Computed values

Calculations on an inhibitor layer of (dimethylamino)dimethyl(octyl)silane (bound by SiMe2(nOct)(NMe2) → SiC12H28N* + ½ H2) on pristine Mo(110) (in-plane cell area 1.54 nm²) with RPBE//r²SCAN+rVV10 (remark: r2SCAN+rVV10 missed its lab check on layers' densities and losses) yield a reaction energy per newly adsorbed molecule as the surface density rises from 0 to 0.7 molecules/nm² of 0.78 eV, a reaction energy per newly adsorbed molecule as the surface density rises from 0.7 to 1.3 molecules/nm² of 1.96 eV, a reaction energy per newly adsorbed molecule as the surface density rises from 1.3 to 2 molecules/nm² of 0.60 eV, a reaction energy per newly adsorbed molecule as the surface density rises from 2 to 2.6 molecules/nm² of 3.52 eV and a reaction energy per newly adsorbed molecule as the surface density rises from 2.6 to 3.3 molecules/nm² of 6.77 eV. Calculations on an inhibitor layer of trimethylamine (bound by NMe3 → C3H8N* + ½ H2) on pristine Cu(111) (in-plane cell area 1.48 nm²) with rev-vdW-DF2//r²SCAN+rVV10 (remark: r2SCAN+rVV10 missed its lab check on layers' densities and losses; the full layer is unfavourable at 200 °C and 100 Pa; this layer may not form) yield a reaction energy per newly adsorbed molecule as the surface density rises from 2 to 2.7 molecules/nm² of 0.52 eV and a reaction energy per newly adsorbed molecule as the surface density rises from 2.7 to 3.4 molecules/nm² of 1.04 eV.